Calculated properties

With r2SCAN+rVV10, we obtain for tetragonal (P42/nmc) HfO2 with Y on 12.5% of the cation sites, Ce on 6.25% of the cation sites and compensating vacancies on 3.12% of the O sites (stress-free, one quasi-random Hf26Y4Ce2O62 cell) (remark: not checked against measurements; the tetragonal cell is distorted, and is tetragonal only on average) a Hill bulk modulus, B_H of 159 GPa and a modulus of rigidity (Hill average) of 52 GPa.
With r2SCAN+rVV10, we obtain for t-ZrO2:Mn (P42/nmc) with 9.38% Mn on the cation sublattice and 4.69% charge-compensating V_O on the O sublattice (zero external stress, random alloy modelled by one Zr29Mn3O61 SQS) (remark: not checked against measurements; an electronic state is unsure) a Hill bulk modulus, B_H of 192 GPa and a modulus of rigidity (Hill average) of 72 GPa.
With r2SCAN+rVV10, we obtain for t-Hf0.5Zr0.5O2:Yb (P42/nmc) with 18.8% Yb on the cation sublattice and 4.69% charge-compensating V_O on the O sublattice (zero external stress, random alloy modelled by one Hf13Zr13Yb6O61 SQS) (remark: not checked against measurements; nearer to cubic than to tetragonal) a Hill bulk modulus, B_H of 194 GPa and a modulus of rigidity (Hill average) of 70 GPa.
Calculations on Al,Ta-codoped polar orthorhombic Hf0.5Zr0.5O2 (Pca2₁) with 12.5% Al and 12.5% Ta on the cation sites (zero external stress, random alloy modelled by one Hf12Zr12Al4Ta4O64 SQS) with LDA (remark: not checked against measurements; uncertain, as one strain is very soft) yield a Hill bulk modulus, B_H of 193 GPa and a modulus of rigidity (Hill average) of 95 GPa.
With r2SCAN+rVV10, we obtain for t-ZrO2:La (P42/nmc) with 12.5% La on the cation sublattice and 3.12% charge-compensating V_O on the O sublattice (zero external stress, random alloy modelled by one Zr28La4O62 SQS) (remark: not checked against measurements) a Hill bulk modulus, B_H of 190 GPa and a modulus of rigidity (Hill average) of 62 GPa.
With r2SCAN+rVV10, we obtain for polar orthorhombic (Pca21) Hf0.5Zr0.5O2 with In on 12.5% of the cation sites and Ta on 12.5% of the cation sites (stress-free, one quasi-random Hf12Zr12In4Ta4O64 cell) (remark: not checked against measurements) a Hill bulk modulus, B_H of 201 GPa and a modulus of rigidity (Hill average) of 107 GPa.
With HSE06, we obtain for Gd,Nb-codoped polar orthorhombic HfO2 (Pca2₁) with 3.12% Gd and 3.12% Nb on the cation sites (zero external stress, random alloy modelled by one Hf30GdNbO64 SQS) (remark: not checked against measurements) a Hill bulk modulus, B_H of 212 GPa and a modulus of rigidity (Hill average) of 115 GPa.
With r2SCAN, we obtain for the polar Pca2₁ phase of HfO2 with 6.25 cat.% In and compensating vacancies on 1.56% of O sites (zero external stress, random alloy modelled by one Hf30In2O63 SQS) (remark: not checked against measurements) a Hill bulk modulus, B_H of 218 GPa and a modulus of rigidity (Hill average) of 109 GPa.
Calculations on t-Hf0.5Zr0.5O2:Y (P42/nmc) with 12.5% Y on the cation sublattice and 3.12% charge-compensating V_O on the O sublattice (zero external stress, random alloy modelled by one Hf14Zr14Y4O62 SQS) with r2SCAN+rVV10 (remark: not checked against measurements) yield a Hill bulk modulus, B_H of 192 GPa and a modulus of rigidity (Hill average) of 70 GPa.
With r2SCAN+rVV10, we obtain for La,Ta-codoped polar orthorhombic Hf0.5Zr0.5O2 (Pca2₁) with 3.12% La and 3.12% Ta on the cation sites (zero external stress, random alloy modelled by one Hf15Zr15LaTaO64 SQS) (remark: not checked against measurements) a Hill bulk modulus, B_H of 212 GPa and a modulus of rigidity (Hill average) of 110 GPa.
With r2SCAN+rVV10, we obtain for the P21/c monoclinic phase of ZrO2 with Dy dopants at 18.8% of cation sites and charge-neutralizing O vacancies at 4.69% of sites (zero external stress, random alloy modelled by one Zr26Dy6O61 SQS) (remark: not checked against measurements) a Hill bulk modulus, B_H of 174 GPa and a modulus of rigidity (Hill average) of 81 GPa.
Calculations on polar o-ZrO2 (Pca2_1) with a cation sublattice that is 12.5% Mo and 6.25% vacant, the vacancies compensating the Mo (zero external stress, random alloy modelled by one Zr26Mo4O64 SQS) with LDA (remark: not checked against measurements; uncertain, as one strain is very soft) yield a Hill bulk modulus, B_H of 172 GPa and a modulus of rigidity (Hill average) of 78 GPa.
Calculations on charge-compensated Al/Ge co-doped polar orthorhombic Hf0.5Zr0.5O2 (Pca2_1) with Al on 6.25% and Ge on 3.12% of cation sites and vacancies on 1.56% of O sites (zero external stress, random alloy modelled by one Zr15Hf14Al2GeO63 SQS) with r2SCAN+rVV10 (remark: not checked against measurements; uncertain, as one strain is very soft) yield a Hill bulk modulus, B_H of 194 GPa and a modulus of rigidity (Hill average) of 84 GPa.
Calculations on tetragonal ZrO2 (P42/nmc) whose cation sites are 3.12% Gd and 3.12% Ga and whose O sites are 1.56% vacant for charge compensation (zero external stress, random alloy modelled by one Zr30GdGaO63 SQS) with r2SCAN+rVV10 (remark: not checked against measurements) yield a Hill bulk modulus, B_H of 191 GPa and a modulus of rigidity (Hill average) of 73 GPa.
With PBEsol, we obtain for charge-compensated La/Ce co-doped polar orthorhombic ZrO2 (Pca2_1) with La on 6.25% and Ce on 3.12% of cation sites and vacancies on 1.56% of O sites (zero external stress, random alloy modelled by one Zr29La2CeO63 SQS) (remark: not checked against measurements) a Hill bulk modulus, B_H of 195 GPa and a modulus of rigidity (Hill average) of 89 GPa.
With r2SCAN, we obtain for polar orthorhombic (Pca21) ZrO2 with Y on 3.12% of the cation sites and V on 3.12% of the cation sites (stress-free, one quasi-random Zr30YVO64 cell) (remark: not checked against measurements) a Hill bulk modulus, B_H of 186 GPa and a modulus of rigidity (Hill average) of 95 GPa.
With r2SCAN+rVV10, we obtain for polar orthorhombic (Pca21) HfO2 with Te on 3.12% of the cation sites (zero external stress, random alloy modelled by one Hf31TeO64 SQS) (remark: not checked against measurements) a Hill bulk modulus, B_H of 225 GPa and a modulus of rigidity (Hill average) of 119 GPa.
Calculations on polar orthorhombic (Pca21) Hf0.25Zr0.75O2 with uncompensated vacancies on 1.56% of the O sites (stress-free, one quasi-random Zr24Hf8O63 cell) with LDA (remark: not checked against measurements) yield a Hill bulk modulus, B_H of 222 GPa and a modulus of rigidity (Hill average) of 111 GPa.
With HSE06, we obtain for charge-compensated La/Si co-doped polar orthorhombic Hf0.5Zr0.5O2 (Pca2_1) with La on 12.5% and Si on 6.25% of cation sites and vacancies on 3.12% of O sites (zero external stress, random alloy modelled by one Hf13Zr13La4Si2O62 SQS) (remark: not checked against measurements; the polar phase is strongly distorted) a Hill bulk modulus, B_H of 161 GPa and a modulus of rigidity (Hill average) of 64 GPa.
With r2SCAN+rVV10, we obtain for monoclinic (P21/c) Hf0.5Zr0.5O2 with W on 6.25% of the cation sites and compensating vacancies on 3.12% of the cation sites (stress-free, one quasi-random Zr15Hf14W2O64 cell) (remark: not checked against measurements) a Hill bulk modulus, B_H of 168 GPa and a modulus of rigidity (Hill average) of 91 GPa.
Calculations on the polar Pca2₁ phase of ZrO2 with 18.8 cat.% Al and compensating vacancies on 4.69% of O sites (zero external stress, random alloy modelled by one Zr26Al6O61 SQS) with PBEsol (remark: not checked against measurements; the polar phase is strongly distorted) yield a Hill bulk modulus, B_H of 172 GPa and a modulus of rigidity (Hill average) of 70 GPa.
Calculations on polar orthorhombic (Pca21) HfO2 with Sm on 12.5% of the cation sites and compensating vacancies on 3.12% of the O sites (stress-free, one quasi-random Hf28Sm4O62 cell) with PBEsol (remark: not checked against measurements) yield a Hill bulk modulus, B_H of 198 GPa and a modulus of rigidity (Hill average) of 85 GPa.
With r2SCAN+rVV10, we obtain for the polar Pca2₁ phase of HfO2 with 9.38 cat.% Mg and compensating vacancies on 4.69% of O sites (zero external stress, random alloy modelled by one Hf29Mg3O61 SQS) (remark: not checked against measurements; uncertain, as one strain is very soft) a Hill bulk modulus, B_H of 203 GPa and a modulus of rigidity (Hill average) of 90 GPa.
With r2SCAN+rVV10, we obtain for P21/c Hf0.5Zr0.5O2 with 6.25% of the cations replaced by C (zero external stress, random alloy modelled by one Hf15Zr15C2O64 SQS) (remark: not checked against measurements) a Hill bulk modulus, B_H of 204 GPa and a modulus of rigidity (Hill average) of 91 GPa.